Calculated properties

* AgSrTe3V (010) [P21/m, No. 11], 4.2 Å slab: r²SCAN (remark: doubtful: it includes the strain energy of another functional's geometry) surface energy σ 0.33 J/m2